Simulation summary

crystal & symmetry & system & functional & result \\
\hline
Al$_{2}$GaP$_{2}$Sb & I$\bar{4}$m2, tetragonal & - & PET-OMat-S+D3(BJ) (machine-learned potential) & min. optical phonon freq. at Γ (imag. as negative) 69.80 cm⁻¹ \\
CuRu$_{3}$ & P$\bar{6}$m2, hexagonal & - & DFT (PBEsol) & single-crystal elastic constant C13 158.8 GPa; single-crystal elastic constant C33 467.4 GPa; single-crystal elastic constant C44 97.83 GPa; Drude ħω_p (rms average over x, y and z) 6.653 eV; Drude ħω_p (ab-plane component) 7.260 eV; intraband plasma frequency ω$_{p}$ (E ∥ c) 5.232 eV \\
AlBP2 & P3m1 & -0.5% biaxial strain in the (11-20) plane & DFT (PBEsol) & polycrystalline longitudinal elastic wave velocity v$_{l}$ 8.866 km s⁻¹; aggregate shear-wave velocity V$_{S}$ 5.222 km s⁻¹; Debye temperature from elastic wave velocities 689.0 K \\
rhombohedral germanium monotelluride & - & +2% (0001) biaxial strain, out-of-plane dimension fixed & DFT (LDA) & calculated direct gap E$_{g}$,dir 0.817 eV \\